a-InGaZnO4 (cooling rate 3 K/ps), O atom (bonded to 2 Ga and 1 Zn; 2.48 Å from the defect) at an O vacancy holding two H (charge 0; as two H on metals; the missing O was bonded to 3 Ga; nearest metals Ga at 1.6 Å, Ga at 2.1 Å, Ga at 2.8 Å, Ga at 2.9 Å and Zn at 3.3 Å) by r2SCAN (remark: not checked against measurements; a learned potential made the glass; includes a lasting rearrangement of the glass; with the core hole its sign may differ) -> initial-state O 1s binding-energy shift (relative to its element's mean in the defect-free film) -0.04 eV, initial-state O 1s binding-energy shift (relative to the same atom without the defect) -0.28 eV